Simulation summary

Q: What does r2SCAN with HSE06 band edges give for Cl on O's site in SnGe3O8 (Immm) (site 4j at 0.5 0 0.31, in the growth that favours it most) (remark: further charges may be stable)?
A: The formation energy with the Fermi level at midgap is 1.43 eV.

Task: estimate the r2SCAN with HSE06 band edges result for a Sn_i center in Ba2Sn3O8 (C2/m) (at the defect's most favorable μ limit).
Answer: formation energy with the Fermi level at midgap 0.19 eV

Task: estimate the r2SCAN with HSE06 band edges result for a Cl_O center in Ruddlesden–Popper Sr3Ti2O7 (I4/mmm) (4e (0, 0, 0.31), under optimal growth conditions for forming this defect) (remark: further charges may be stable).
Answer: formation energy with the Fermi level at midgap -0.80 eV

Task: estimate the r2SCAN+rVV10 with HSE06 band edges result for a Mn_Si center in silicon diselenide (SiSe2) (I4/mcm) (at the defect's most favorable μ limit) (remark: further charges may be stable).
Answer: formation energy with the Fermi level at midgap 1.22 eV

Q: What does r2SCAN with HSE06 band edges give for O on F's site in Cs2LiAl3F12 (R-3m) (site 18h at 0.13 0.87 0.18, in the growth that favours it most)?
A: The formation energy with the Fermi level at midgap is 1.07 eV.

Task: estimate the r2SCAN with HSE06 band edges result for a N_O center in P4ON6 (Pnnm) (chemical potentials set by the host's decomposition products).
Answer: formation energy with the Fermi level at midgap 0.24 eV

Q: What does r2SCAN with HSE06 band edges give for Si on V's site in BaZn3V2O8(OH)2 (R-3m) (in the growth that favours it most) (remark: By its imaginary polar vibration the perfect crystal would distort at 0 K, and these numbers are for the undistorted form)?
A: The formation energy with the Fermi level at midgap is 0.74 eV.

Task: estimate the r2SCAN with HSE06 band edges result for a Pb_Bi center in high-temperature monoclinic bismuth phosphate (at the defect's most favorable μ limit).
Answer: formation energy with the Fermi level at midgap -0.10 eV